Calculated properties

## α-cristobalite SiO2(101) surface with 4.9 single silanol groups per nm², band of the bend of OH bonded to Si (mixed with the motion of the slab's own bonds; Si-O stretch of OH bonded to Si; the higher in wavenumber of 2 such; 5 modes per cell) at the reacting site before the step O-H* + Si(nPr)(OMe)3 → O-Si(nPr)(OMe)2* + MeOH, 1.6 nm² supercell
r2SCAN+rVV10 results
remark: such values missed their lab check in r2SCAN+rVV10
lowest harmonic frequency in the band: 950 cm^-1
harmonic wavenumber of the highest mode in the band: 984 cm^-1
harmonic frequency (E ⊥ surface): 951 cm^-1
harmonic wavenumber for an electric field parallel to the surface: 966 cm^-1

## tetragonal Si2W (#139), C11b-type, [100] tensile test with a constant 2 GPa hydrostatic tensile preload, lateral and shear stresses relaxed, stress and strain zeroed at the preload
r²SCAN results
bond length d of the most stretched Si–Si pair at a tensile strain of 12.5%: 2.742 Å

## single Co atom on freestanding 1H-WSe2 monolayer with two adjacent Se vacancies in the top Se layer
RPBE on r2SCAN+rVV10 geometries results
remark: the same calculation in r2SCAN+rVV10 missed its lab check
binding strength at the deepest site, measured from the isolated atom (positive if bound): 3.41 eV
ETS − E_free atom for penetration through the sheet: -0.55 eV
ΔE at the most stable site, relative to an adatom on the defect-free sheet: -2.11 eV
ETS for penetration vs. adatom on the pristine sheet: 0.75 eV

## Si–N bond cleavage in the silicon oxynitride cluster model Si(OSiH3)2(OH)-NHSiH3 by HF in aqueous solution, 1 M etchant, 3 more waters treated explicitly, associative channel, distinct from the lowest-lying path found
ωB97M-V/C-PCM//B3LYP-D4 results
remark: this method missed its lab check; ωB97M-V's Si-N barriers are far below those from measured etch rates
maximum Gibbs energy rise from the reactants or any minimum to a later transition state at 25 °C: 62.6 kJ/mol

## amorphous 3:2:1 indium-gallium-zinc oxide, O atom (of a hydroxyl; neighbours In at 2.10 Å (which has 5 O), Zn at 2.17 Å (5 O), In at 2.41 Å (4 O); H at 0.979 Å; 0.98 Å from the defect) at interstitial H (charge -1; as a hydroxyl; nearest metals Zn at 2.3 Å, In at 2.5 Å, Ga at 2.6 Å, In at 2.8 Å and In at 3.4 Å)
LAK ΔSCF on r2SCAN geometries results
remark: a learned potential made the glass; it may ionize in a larger cell; metals trap two of the electrons, and in HSE06 such forms are almost never as stable as charge +1; without the cell's charged background, about 0.2 eV higher per unit of positive charge
O 1s BE shift vs. mean O BE of the defect-free film: 1.21 eV

## orthorhombic AgCa2Pd2 (#71), r2SCAN-relaxed structure, a < b < c
LAK + Boltzmann transport with a constant mean free path results
remark: not checked against measurements
transverse orbital magnetoresistance ratio averaged over three axes for field times mean free path of 100 T nm: 0.80 %
transverse orbital magnetoresistance ratio averaged over three axes for field times mean free path of 1000 T nm: 32 %
longitudinal Lorentz-force magnetoresistance Δρ/ρ0 (three-axis mean, B × mean free path = 100 T nm): 0.26 %
longitudinal Lorentz-force magnetoresistance Δρ/ρ0 (three-axis mean, B × mean free path = 1000 T nm): 9.0 %

## a-HfO2 with an OH site density of 6.7 sites/nm², reaction O-H* + Ru(tmm)(CO)3 → O-Ru(CO)3(tmm·H)* (Ru(tmm)(CO)3 = tricarbonyl(trimethylenemethane)ruthenium) at a full inhibitor layer of aniline (bound by aniline + OH* → C6H6N* + H2O; 4.2 per nm²), less one molecule per cell,, 1.19 nm² supercell, gas pressure 10 Pa
transition-state theory on ωB97M-V//r2SCAN+rVV10 results
remark: not checked against measurements; one patch of a glass that a learned potential made; with estimated vibrations
log k (base 10, k in s⁻¹) for the surface reaction from the adsorbed state at 250 °C: -17.8

## zinc-blende AlAs (F-43m), Ba on Al's site
HSE results
remark: not checked against measurements
upper limit of the stable charge-state range: 1 e
lower end of the stable charge-state range: -1 e

## 4H-CSi, C(Si)-H(i), 4H polytype, charge +1, Cs symmetry, local vibrational mode: the 2nd highest of 6
r²SCAN results
remark: may lie within the host's longitudinal optical band
KE(defect C)/KE(mode): 0.42
fractional contribution to the mode's kinetic energy from one C neighbor 1.53 Å from the defect C (top contributor of 2 such neighbors): 0.12
fractional contribution to the mode kinetic energy from the lesser contributor of 2 carbon atoms 1.53 Å from the defect's carbon: 0.10
fraction of the mode's kinetic energy on one C atom 1.54 Å from the defect C atom: 0.06
KE(defect H)/KE(mode): 0.04
mode KE fraction on one C (1.09 Å from defect H): 0.04

## a 2-atom Pt cluster on bare Ge(100), with buckled dimers (p(2×2)), lowest form found, including any reaction with the surface
GGA-PBEsol results
remark: the same calculation in r2SCAN+rVV10 missed its lab check; may include a change of the surface itself; it reacts with the surface, and a lower structure may well be missing; the program warned about an electronic state
Eb = (E_slab + n E_atom − E_cluster/slab)/n: 6.27 eV

## nitrogen-on-oxygen substitutional defect in InGaZnO4 (amorphous, low density, 5.24 g/cm³), per-site values, averaged
HISS results
remark: a learned potential made the glass; not checked against measurements, and a related check on crystals missed; a single hole may be bound too weakly
effective correlation energy U_eff: 0.85 eV

## diamond cubic Si (Fd-3m), In on Si's site, charge -1
PBEsol (partly with r2SCAN force constants) + T-matrix results
remark: not checked against measurements
phonon-scattering resonance frequency f_res: 2.2 THz

## H adsorbed on clean Cu(111), coverage 13.7 nm⁻², surface unit cell of 0.66 nm²
RPBE//r2SCAN+rVV10 results
remark: r2SCAN+rVV10 missed its lab check on level shifts
φ: 4.70 eV
work function change upon surface modification: 0.04 eV

## amorphous 1:1:2 indium-gallium-zinc oxide, O vacancy (charge +1; the missing O was bonded to 2 Ga and 1 Zn; nearest metals Ga at 1.9 Å, Zn at 2.6 Å, Ga at 2.9 Å, Zn at 3.1 Å and Zn at 3.2 Å)
HSE results
remark: not checked against measurements; a learned potential made the glass
excess energy over the mean of the next higher and next lower charge states (positive means never the ground state): 0.50 eV

## neutral Br atom interacting with a neutral Re atom in vacuum, lowest-energy state found, ratio of the interatomic potential to the unscreened nuclear repulsion
scalar-relativistic r2SCAN results
remark: not checked against measurements; lacks spin-orbit coupling, which matters here
ratio of the interatomic potential to the unscreened nuclear Coulomb repulsion at 1.1 Å: 0.00389
ratio of the interatomic potential to the unscreened nuclear Coulomb repulsion at 1.2 Å: 0.00269
ratio of the interatomic potential to the unscreened nuclear Coulomb repulsion at 1.3 Å: 0.00185
ratio of the interatomic potential to the unscreened nuclear Coulomb repulsion at 1.4 Å: 0.00126
ratio of the interatomic potential to the unscreened nuclear Coulomb repulsion at 1.5 Å: 0.000838
ratio of the interatomic potential to the unscreened nuclear Coulomb repulsion at 1.6 Å: 0.000523

## CH3C adsorbate on IrSi(011) with Si termination, indexed with axes b < a < c
optB88-vdW//rev-vdW-DF2 results
remark: the same calculation in rev-vdW-DF2 missed its lab check
formation energy relative to CH4(g) and H2(g): 2.13 eV